Computed values

r²SCAN gives Ti₂Zn (Cmcm) a net moment of 0.00 μB/atom.
r²SCAN predicts that the 121Sb nuclear gamma resonance (NGR) spectrum of FeZrSbO₆ (P312) has an isomer shift against InSb (Sb) of 8.24 mm/s, a quadrupole coupling (Sb) of -1.12 mm/s, a field gradient Vzz (Sb) of 2.55 ×10²¹ V/m² and a field gradient's asymmetry (Sb) of 0.00.
r²SCAN predicts that Ti₂PtGa (P4/mmm) has an electrons per atom (filled shells, Ga 4p) of 2.5 and a band centre from the Fermi level (filled shells, Ga 4p) of -3.26 eV.
r²SCAN predicts that MnAu (P4/mmm) has a log moment slope with log volume of 0.34 and a hydrostatic bulk modulus of 121 GPa.
r²SCAN predicts that Zr2Ir5Sn (Pbam) has an absorption of a small sphere in water (400 to 700 nm) of 7.2 μm²/μm³ and an absorption of a small sphere in water (700 to 1350 nm) of 2.9 μm²/μm³.
r²SCAN gives Sr2Ni2In (Immm) a magnetisation of 0.016 T and a spin polarisation at Fermi level of -6 %.
r²SCAN gives MoGaAl (P1̄) an electrons per atom (filled shells, Al 3p) of 2.0 and a band centre from the Fermi level (filled shells, Al 3p) of -3.74 eV.
r²SCAN gives the 119Sn nuclear gamma resonance (NGR) spectrum of Ti₂Pd₂Sn (R3̄m) an isomer shift against CaSnO3 or SnO2 (Sn) of 1.34 mm/s, a quadrupole splitting (Sn) of 0.57 mm/s, a field gradient Vzz (Sn) of -6.83 ×10²¹ V/m² and a field gradient's asymmetry (Sn) of 0.00.
r²SCAN predicts that Sr₄Pd₃Sn (Pmm2) has an energy of formation of -0.61 eV/atom.
r²SCAN+rVV10 predicts that BaNpS₃ (Pnma) has an electrons per atom (filled shells, Ba 5p) of 6.0, a band centre from the valence band top (filled shells, Ba 5p) of -12.48 eV, an electrons per atom (filled shells, Np 6d) of 2.4, an electrons per atom (filled shells, Np 5f) of 3.9, a band centre from the valence band top (filled shells, Np 5f) of -0.93 eV and an electrons per atom (filled shells, S 3p) of 4.7.
r²SCAN gives Ta6Cr5Al (Immm) an elastic constant (C11) of 323 GPa, an elastic constant (C12) of 155 GPa, an elastic constant (C13) of 169 GPa, an elastic constant (C22) of 322 GPa, an elastic constant (C23) of 137 GPa and an elastic constant (C33) of 302 GPa.
r²SCAN predicts that Sr₂Ag₆Ga₃ (R3̄c) has a reflectance (450 nm) of 56 %, a reflectance (550 nm) of 63 %, a reflectance (633 nm) of 63 % and a reflectance (650 nm) of 63 %.
r²SCAN+U gives CsK₂Mo₃F₁₂ (R3̄m) an electrons per atom (filled shells, F 2p) of 5.7 and a band centre from the valence band top (filled shells, F 2p) of -4.43 eV.
r²SCAN predicts that ZnCo₄Se₈ (F4̄3m) has a volume of 19.2 Å³/atom.
r²SCAN with spin–orbit coupling gives NaCuIn₂S₄ (I4̄) a valence spin splitting of 2 meV, a valence spin splitting coefficient α of 0.07 eV Å, a conduction spin splitting of 0.00 meV and a conduction spin splitting coefficient α of 0.06 eV Å.
HSE06 gives C12H19Cl3O2 (P21) a theoretical band gap of 5.97 eV.
r²SCAN+U+rVV10 predicts that Cs₂KTiBr₆ (Immm) has an effective density of valence states at 300 K of 1.1e+20 per cm³, a distance to the next valence band of its spin of 1.04 eV and a distance to the valence top of the other spin of 1.06 eV.
r²SCAN+rVV10 predicts that C₁₀H₁₈CuN₆S₂ (P1̄) has a site moments (Cu) of 0.50 μB.
r²SCAN gives calcium hexafluorozirconate (CaZrF₆) (Cmme) a mean electron mass of 9.80 m_e.
r²SCAN gives Y₂Ni₄ZnAs₃ (P4̄m2) a shear modulus of 55.3 GPa, a Young's modulus of 146 GPa, a Poisson ratio of 0.32, a density of 7.51 g/cm³, a hydrostatic bulk modulus of 136 GPa and a universal anisotropy index of 0.45.
HSE06 gives RbKNpO₄ (I4mm) a theoretical least direct gap of 3.53 eV.
r²SCAN+rVV10 predicts that SrBi₃ (Immm) has a states at the Fermi level per eV per atom of its element (Sr 4d) of 0.26, a states at the Fermi level per eV per atom of its element (Bi 6s) of 0.029 and a states at the Fermi level per eV per atom of its element (Bi 6p) of 0.52.
r²SCAN predicts that Mn₂Co₂NiIrAl₂ (P4̄m2) has a site moments (Mn) of 3.29 μB, a site moments (Ni) of 0.61 μB, a site moments (Ir) of 0.08 μB and a site moments (Al) of -0.08 μB.
r²SCAN predicts that La₂TiCuAs₂O₂ (P4̄m2) has an electrons per atom (filled shells, O 2p) of 4.7 and a band centre from the Fermi level (filled shells, O 2p) of -4.63 eV.
r²SCAN+U gives KFeGaF₆ (C2/c) a field gradient Vzz (Ga) of 1.12 ×10²¹ V/m², a field gradient's asymmetry (Ga) of 0.14, a quadrupole coupling size (Ga) of 4.61 MHz and a highest NQR line (Ga) of 2.31 MHz.
r²SCAN gives Sc₂WRu₃ (Cmmm) an interband ε2 (0.5 eV) of 30, an interband ε2 (0.75 eV) of 34, an interband ε2 (1 eV) of 29, an interband ε2 (1.25 eV) of 26, an interband ε2 (1.5 eV) of 28 and an interband ε2 (2 eV) of 33.
GW (G0W0@r²SCAN) gives BaP₃ (C2/m) a theoretical least direct gap of 1.46 eV, a quasiparticle weight at valence top of 0.75, a quasiparticle weight at conduction bottom of 0.78, a theoretical band gap with spin-orbit coupling of 1.30 eV and a theoretical least direct gap with spin-orbit coupling of 1.46 eV.
r²SCAN gives Y₂Au₅Al₃ (Cmc2₁) a theoretical band gap with spin-orbit coupling of 0.00 eV.
r²SCAN+U predicts that Rb₅Ti₂F₁₂ (P1) has an energy of formation of -3.38 eV/atom.
r²SCAN gives Sr₂AuIn₅ (Cmcm) a mean Bader charge (Sr) of 1.39 e, a mean Bader charge (Au) of -1.27 e and a mean Bader charge (In) of -0.30 e.
r²SCAN gives Cs₃PbPu₂O₉ (Cm) a net spin moment (with spin-orbit coupling) of 0.91 μB per formula unit.
r²SCAN+rVV10 shifted to the HSE06 gap gives USe₂Br₂ (C2/m) a refractive index at 589 nm (at 44° from c) of 2.30, a refractive index at 589 nm (along b) of 2.48 and a refractive index at 589 nm (at 22° from a) of 2.50.